Computed values

crystal & symmetry & case & theory & theoretical Eg (direct) [eV] \\
\hline
ordered Ge1.5Si1.5N4 & Pm & -2.25% axial strain along [010] at fixed cross-section & HSE06@PBE & 5.061 \\